DFT results

Compound, Symmetry, System, Method, Result
Nb2SnNiO8, C2/m, "ε_biax = +1% in the (001) plane, all other strains zero", PBE, mean nearest-neighbour distance 1.886 Å; shortest O–X distance (X in the first shell) 1.777 Å; maximum first-shell bond length around oxygen 2.167 Å
NaSbO2, P4mm, -1% biaxial strain in the (110) plane, PBEsol, mean nearest-neighbour distance 2.135 Å; shortest Sb–X distance (X in the first shell) 2.086 Å; maximum first-shell bond length around antimony 2.086 Å
Nb2LiNaO6, R3, "ε_biax = +1% in the (10-10) plane, all other strains zero", PBE, mean nearest-neighbour distance 1.958 Å; shortest Li–X distance (X in the first shell) 2.158 Å; maximum first-shell bond length around lithium 2.380 Å
Co4ScSi, P-6m2, lattice fixed to that of YCo4Si, PBE, mean nearest-neighbour distance 2.456 Å; average distance from the Sc site to its 18 nearest neighbors 3.065 Å